DFT results

PBEsol run on tetragonal CaCuBi (100) surface (P4/nmm), 11.3 Å film finished: avg. NN distance rNN = 2.768 Å, film thickness measured between the outermost atomic centers = 9.590 Å, min. internuclear distance = 2.656 Å
r²SCAN run on Sn2Si5C (Cm), (010) surface, 7.7 Å film finished: avg. NN distance rNN = 2.154 Å, film thickness measured between the outermost atomic centers = 6.816 Å, min. internuclear distance = 1.773 Å
r²SCAN run on Zr2Co2Sn (Cmmm), (110) surface, 11.2 Å film finished: avg. NN distance rNN = 2.544 Å, film thickness measured between the outermost atomic centers = 9.837 Å, min. internuclear distance = 2.470 Å
r²SCAN run on rhombohedral CaSnN2 (10-10) surface (R-3m), 9.5 Å film finished: avg. NN distance rNN = 2.222 Å, film thickness measured between the outermost atomic centers = 8.526 Å, min. internuclear distance = 2.075 Å
r2SCAN+rVV10 run on monoclinic Sn2PtSe6 (C2/m), isolated sheet, 1 layer finished: avg. NN distance rNN = 2.592 Å, thickness excluding van der Waals radii = 3.210 Å, lattice constant a = 3.776 Å, lattice constant b = 19.50 Å
PBEsol run on CaInN, film, in (100) orientation,, about 11 Å thick (on the ordered crystal's own axes), with Ag for the outermost In finished: avg. NN distance rNN = 2.128 Å, thickness excluding van der Waals radii = 8.699 Å, distance from a substituent to the closest unsubstituted atom of the slab = 2.026 Å
r²SCAN run on tetragonal Mg3AuAg2 (110) surface (P4/mmm), 9.3 Å film finished: avg. NN distance rNN = 2.817 Å, film thickness measured between the outermost atomic centers = 7.260 Å, min. internuclear distance = 2.778 Å
PBEsol run on full-Heusler Co2MnGa (110) surface, 6.0 Å film finished: avg. NN distance rNN = 2.395 Å, film thickness measured between the outermost atomic centers = 4.296 Å, min. internuclear distance = 2.343 Å
PBEsol run on trigonal Co2Ni2Cu (10-10) surface (P-3m1), 4.3 Å film finished: avg. NN distance rNN = 2.319 Å, film thickness measured between the outermost atomic centers = 3.215 Å, min. internuclear distance = 2.262 Å
r²SCAN run on Hf2PSe (R3m), (11-20) surface, 7.2 Å film finished: avg. NN distance rNN = 2.505 Å, film thickness measured between the outermost atomic centers = 5.968 Å, min. internuclear distance = 2.411 Å
PBEsol run on Ta4W, film, in (100) orientation,, about 7 Å thick ({210} on the underlying cubic axes), with Mo for the outermost Ta finished: avg. NN distance rNN = 2.636 Å, thickness excluding van der Waals radii = 5.910 Å, distance from a substituent to the closest unsubstituted atom of the slab = 2.550 Å
PBEsol run on BaPdAs, (11-20) film, about 9 Å thick, with Ni for the outermost Pd finished: avg. NN distance rNN = 2.610 Å, thickness excluding van der Waals radii = 6.498 Å, distance from a substituent to the closest unsubstituted atom of the slab = 2.241 Å